First-principles data

| Compound | Case | Method | Remark | Result |
|---|---|---|---|---|
| oxygen vacancy near the a-SiO2/a-InGaZnO4 interface | 0.3 angstroms inside the SiO2 (amorphous) from interface 1 | HISS | one site in one model; a nearby site is lower; a lower state of another sort isn't counted; the same calculation in HSE06 missed its lab check | E(+2/0) − E_V, with E_V of amorphous InGaZnO4 3.32 eV |
| an O vacancy with 2 N in place of 2 O beside it near the interface of amorphous Al2O3 on amorphous InGaZnO4 | 6.4 Å into the amorphous InGaZnO4 from interface 1 | TASK | one site in one model; a metastable level in HSE06; the glass itself may hold the carrier; includes a wider rearrangement of the stack; the same calculation in HSE06 missed its lab check | E(+2/+1) − E_V, with E_V of amorphous InGaZnO4 0.04 eV; E(+1/0) − E_V, with E_V of amorphous InGaZnO4 0.34 eV |